According to r2SCAN, tetragonal Co2HfSi2 (space group I4/mmm) has a density of states within about 0.2 eV of the Fermi level of 0.440 states/eV per atom.
According to PBE, a film with its surfaces parallel to the (0001) planes of cobalt (Co) (approximately 10 Å thick, with Cu on the outermost Co sites) has a density of states within about 0.2 eV of the Fermi level of 0.838 states/eV per atom, a spin polarisation near the Fermi level of -59.55 % and a largest spin moment on one atom of 1.702 μB.
According to LDA, tetragonal BaFe2S4 (space group I4/m) has a density of states within about 0.2 eV of the Fermi level of 0.608 states/eV per atom.
At the PBEsol level, tetragonal NbZrCN (110) (space group P4/mmm) (9.0-Å-thick slab) shows a density of states within about 0.2 eV of the Fermi level of 0.406 states/eV per atom.